{"formula": "VRhAs (100)", "sg": "Pnma", "case": "terminated by V over Rh, from the bulk band edges", "xc": "HSE", "VBM depth below vacuum [eV]": 3.71}